Compound, Symmetry, Theory, Formation enthalpy [eV atom⁻¹]
Sc₄Mg₃Zn, "P4/mmm, #123", GGA-PBEsol, -0.11
CoAl₃O₆, "R3, #146", r²SCAN, -2.79
In2S, P-3m1, r2SCAN+rVV10, -0.39
Ti4AsN3, P63/mmc, r²SCAN, -1.65
TiTe₅, "Cmcm, #63", r2SCAN+D4, -0.41
Mg₃Nb₂O₈, "Cmce, #64", r2SCAN+rVV10, -2.99
BaSn₃O₄, "P6̄2c, #190", HSE, -1.69
Zr₆ZnBi₂, "P6̄2m, #189", r²SCAN, -0.41
hexagonal Sc3In, P63/mmc, r2SCAN+rVV10, -0.39
Tb₂IrZn, "P2₁/m, #11", r²SCAN, -0.72
MgCdZn₂Se₄, "I4̄2m, #121", r²SCAN, -0.97
Ti₅GeSi₂, "Cmcm, #63", r²SCAN, -0.79